Computed values

interstitial H at the asymmetric 52.2° grain boundary (3 -4 0)/(2 -11 10) (Σ75) in bcc Mo, site ranked 1 of 210 from the most stable by a learned potential, 0.67 solute atoms per nm² by r²SCAN -> shortest H-Mo distance 1.90 Å, Bader charge of the H solute -0.52 e, Voronoi volume of the H solute 11.9 Å³